Simulation summary

Crystal  Space group  System  Functional  Result
Gd2CoAl4Si2  I4/mmm  -  PBEsol+DMFT  largest local d moment surviving at long times in the paramagnet 0.060 μB; max. d-shell μ_inst 1.291 μB; quasiparticle mass enhancement 1.047
Ti2VPtN  P4/mmm  -1.5% biaxial strain in the (110) plane  PBEsol+DMFT  largest local d moment surviving at long times in the paramagnet 0.612 μB; max. d-shell μ_inst 1.935 μB; quasiparticle mass enhancement 1.523
Fe2Co3Ni2  R3m  -  PBEsol+DMFT  largest local d moment surviving at long times in the paramagnet 1.817 μB; max. d-shell μ_inst 2.392 μB
monoclinic FeAlO4  P21/c, no. 14  in the unit cell of RuAlO4  PBEsol+DMFT  largest local d moment surviving at long times in the paramagnet 2.958 μB; max. d-shell μ_inst 3.212 μB
ZrMn2Zn3  P4/mmm  -1% biaxial strain in the (001) plane  PBEsol+DMFT  largest local d moment surviving at long times in the paramagnet 3.323 μB; max. d-shell μ_inst 3.488 μB
orthorhombic chromium diarsenide  Pnn2, no. 34  pressure: 2.5 GPa  PBEsol+DMFT  largest local d moment surviving at long times in the paramagnet 2.539 μB; max. d-shell μ_inst 2.934 μB
tetragonal Mn14FeCo  P4/mmm, no. 123  -  PBEsol+DMFT  largest local d moment surviving at long times in the paramagnet 0.596 μB; max. d-shell μ_inst 2.101 μB; quasiparticle mass enhancement 1.732
orthorhombic VAu2  Cmcm, no. 63  ε_[100] = -3%, uniaxial  PBEsol+DMFT  largest local d moment surviving at long times in the paramagnet 2.136 μB; max. d-shell μ_inst 2.697 μB
tetragonal RhAgIr6  P4/mmm, no. 123  -  PBEsol+DMFT  largest local d moment surviving at long times in the paramagnet 0.102 μB; max. d-shell μ_inst 1.303 μB; quasiparticle mass enhancement 1.019
manganese aluminium boride MAB phase  Cmmm, no. 65  (001) in-plane biaxial strain of +2.4%, no out-of-plane cell relaxation  PBEsol+DMFT  largest local d moment surviving at long times in the paramagnet 0.557 μB; max. d-shell μ_inst 1.917 μB; quasiparticle mass enhancement 1.713
cubic NbRuCoAl  F-43m, no. 216  -  PBEsol+DMFT  largest local d moment surviving at long times in the paramagnet 0.660 μB; max. d-shell μ_inst 1.685 μB; quasiparticle mass enhancement 1.921
rhombohedral ordered Hf0.75Ti0.25Fe2  R3m, no. 160  (10-10)-plane biaxial strain: +1.5%  PBEsol+DMFT  largest local d moment surviving at long times in the paramagnet 0.836 μB; max. d-shell μ_inst 1.968 μB; quasiparticle mass enhancement 1.940
tetragonal MnCoGa  I4mm, no. 107  -  PBEsol+DMFT  largest local d moment surviving at long times in the paramagnet 3.014 μB; max. d-shell μ_inst 3.293 μB
hexagonal Cr5Ge3C  P63/mcm, no. 193  -  PBEsol+DMFT  largest local d moment surviving at long times in the paramagnet 0.596 μB; max. d-shell μ_inst 2.021 μB; quasiparticle mass enhancement 1.583
monoclinic Sc3VN4  P2/c, no. 13  -  PBEsol+DMFT  largest local d moment surviving at long times in the paramagnet 1.074 μB; max. d-shell μ_inst 1.938 μB; quasiparticle mass enhancement 2.252
tetragonal Hf4MnFe3  P4/mmm, no. 123  pressure: 2 GPa  PBEsol+DMFT  largest local d moment surviving at long times in the paramagnet 0.582 μB; max. d-shell μ_inst 1.929 μB; quasiparticle mass enhancement 1.474